Computed values

La3TiAl2O9 (P4/mmm)
functional: DFT-PBEsol
net spin moment: 0.05 μ_B/atom